First-principles data

Crystal & Space group & Case & Method & Remark & Result \\
\hline
Cd$_4$Te$_3$Se & No. 8 & - & GW (G0W0 from r²SCAN) & - & calculated E$_{gap}$ 1.41 eV \\
HfTi$_4$N & No. 2 & - & DFT (r2SCAN) & - & DOS within ~0.4 eV of E$_F$ 0.827 states/eV per atom \\
K$_2$SnZrSe$_4$ & No. 10 & point defect Hf$_{Zr}$, 1 of 4 replaced & r²SCAN+rVV10 & doubtful: it includes the strain energy of another functional's geometry & ΔE$_{sub}$ 0.19 eV \\
HfPt$_4$S$_2$Se$_8$ & No. 164 & neutral point defect v$_{S}$, 45-atom host supercell, chemical potentials taken from the elemental phases & PET-OMat-S+D3(BJ) (machine-learned potential) & - & energy of formation 2.02 eV \\
MgZn2Te3 & I-4m2 & (100) surface, 8.7 Å film & WC & - & ionization potential 5.42 eV \\
Ir$_5$Rh$_4$(001) & No. 71 & 5.7 Å slab & rev-vdW-DF2 & - & electron work function 5.57 eV \\
Al$_2$BPAs$_2$(11-20) & No. 156 & 9.4 Å slab & vdW-DF & doubtful: it includes the strain energy of another functional's geometry & specific surface energy 0.38 J m-2 \\
Zr$_3$Pd$_3$Zn$_2$Al & No. 8 & point defect Cu$_{Zn}$, 1 of 12 replaced & hybrid DFT (HSE06) & - & ΔE$_{sub}$ 0.56 eV \\
Hf$_2$TiNi$_2$(001) & No. 71 & 12.6 Å slab & DFT (r2SCAN) & - & DOS within ~0.2 eV of E$_F$ 1.179 states/eV per atom \\
YCu$_3$P$_2$ & No. 2 & neutral point defect v$_{Y}$, simulation box of 24 atoms & DFT (PBEsol) & - & mean outward displacement of first-shell atoms from the defect site -0.021 angstrom; maximum host-atom displacement 0.080 angstrom \\
Ti$_3$CuGa$_3$(100) & No. 12 & 9.8 Å slab & MS1 & - & electron work function 3.82 eV \\
MgPt$_5$Pd$_2$(100) & No. 139 & 9.7 Å slab & hybrid DFT (HSE06) & doubtful: the k-mesh, or the interpolation on it, may be too coarse & DOS within ~0.2 eV of E$_F$ 0.726 states/eV per atom \\
TaNb4Se4 & I4/m & - & PET-MAD-S 1.6 (machine-learned potential) & - & bulk modulus 107 GPa \\
MnPdCo6 & P-6m2 & - & PET-OMat-S (machine-learned potential) & - & average volume per atom 11.7 Å^3/atom \\
Ir$_2$Rh$_2$Zn$_2$AlIn & No. 111 & - & DFT (PBEsol) & - & bulk modulus 212 GPa \\
SrSeO3 & Pnma & - & DFT (LDA) & - & calculated E$_{gap}$ 3.95 eV \\